HSE06 on r2SCAN geometries run on amorphous InGaZnO4 of low density (5.53 g/cm³), nearest metal to an H on metal at an O vacancy holding two H (charge 0) (remark: such values missed their lab check; a learned potential made the glass; some sites include a lasting rearrangement of the glass) finished: ⁶⁷Zn QCC magnitude (C_Q), avg. of 4 sites where the metal is Zn = 21.7 MHz, minimum magnitude of the ⁶⁷Zn quadrupolar coupling constant C_Q over 4 sites where that atom is Zn = 6.7 MHz, highest absolute value of C_Q(⁶⁷Zn) across 4 Zn-occupied sites = 47.6 MHz, spread (1 s.d.) in the absolute value of the nuclear quadrupole coupling constant C_Q of ⁶⁷Zn among 4 sites where the atom is zinc = 17.9 MHz, average absolute value of e²qQ/h (C_Q) for ⁷¹Ga at 6 such sites occupied by gallium = 14.8 MHz, minimum absolute ⁷¹Ga quadrupolar coupling constant C_Q among 6 sites where that atom is Ga = 7.8 MHz